Computed values

crystal, symmetry, case, method, density of electronic states g(E) within roughly 0.2 eV on either side of the Fermi level [states/eV per atom], mean carrier speed at the Fermi energy [10⁵ m/s]
B2 PdAl, "Pm-3m, #221", -0.8% biaxial strain in the (001) plane, r2SCAN, 0.299, 11.00